Q: What does HSE06+D3 give for Li2PdCl6 (space group P-1)?
A: The net spin moment is 0.00 μB/atom.

Task: estimate the HSE (25% exact exchange in Si, 33% in Ge) defect energies in mass action result for Ge, doped with 10^20.06 cm⁻³ Ga, grown at 900 °C (remark: an upper limit).
Answer: log10(compensating charge concentration [cm^-3]) 12

Q: What does r2SCAN+rVV10 give for rhombohedral bismuth triiodide?
A: The ρ is 5.70 g/cc, the energy above the convex hull of competing phases is -146 meV per atom and the cohesive energy Ec is 2.24 eV/atom.
When it is measured, the density is 5.778 g/cm³ (trigonal, D0_5 type) and the cohesive energy is 1.62 eV per atom (heats of formation).

Task: estimate the r2SCAN+U result for KBaFe2O6 (space group R-3m).
Answer: maximum on-site magnetic moment 3.88 μB, magnetisation μ0M 0.37 T and lowest energy among non-FM spin configurations, referenced to FM -27.7 meV per magnetic atom

Task: estimate the DFT-PBE result for LiNi2P2 (space group I4/mmm).
Answer: enthalpy of formation -0.62 eV/atom

Task: estimate the DFT-HSE06 result for spinel zinc aluminum selenide.
Answer: theoretical band gap Eg 2.49 eV
When ZnAl2Se4 (I-4) is measured, the band gap is 3.5 eV (single crystal, 298 K).

Task: estimate the G₀W₀@r2SCAN, before the exciton result for monoclinic GaAlO3 (space group C2/m).
Answer: theoretical G0W0 band gap without excitonic effects 6.21 eV

Task: estimate the GW (G₀W₀@r2SCAN) result for cubic cesium strontium chloride (space group Pm-3m).
Answer: theoretical band gap Eg 8.25 eV

Q: What does r2SCAN+rVV10 give for the (110) surface of omeiite (OsAs2) (space group Pnnm)?
A: The surface formation energy is 1.93 J m-2.

Task: estimate the Quantum ESPRESSO (PBE) result for 2H-SiC (thickness 10 µm, doping 3e15 cm⁻³).
Answer: VBR 1230 V and hole impact-ionization threshold Eth 3.59 eV

Q: What does VASP (PBEsol with hybrid band edges) give for a solid solution of 48 mol% AlN in GaN, Mg-doped at a level of 10^15 cm⁻³, grown under hydrogen (10^0 bar, 1400 °C, anion share 1) and thermally annealed at 900 °C (remark: hydrogen from H2 or its compound with the anion, whichever gives it the lower chemical potential)?
A: The acceptor level EA is 0.860 eV.

Q: What does DFT-r2SCAN give for PbMgF6 (space group R-3)?
A: The enthalpy of formation is -2.76 eV/atom.

Q: What does DFT-PBE give for the H3C–Si(μ-O)Si(O)–CH3 dimer subjected to +1.5% strain?
A: The strain and crowding energy E_strain+crowding is 0.76 eV per dimer and the ionization energy (IE) is 3.95 eV.

Task: estimate the optB86b-vdW result for CuCdI3 (space group P-3m1).
Answer: net spin moment 0.00 μB/atom

Q: What does our DFT code (r2SCAN) give for Si_(1−x)Ge_x (x = 5%) doped with 10^18.78 cm⁻³ Ga and grown at 900 °C?
A: The log10 of the p-type carrier density in 1/cm³ is 18.77, the common logarithm of the solubility per cubic centimeter is 20.17 and the thermodynamic supersaturation is -0.489 eV.

Task: estimate the DFT code (LDA) result for As/P-terminated Ge(111) (As:P = 2:1, ε = −0.5%).
Answer: energy change upon grafting 0.322 eV per site, ionisation potential 5.22 eV and electron affinity χ 5.22 eV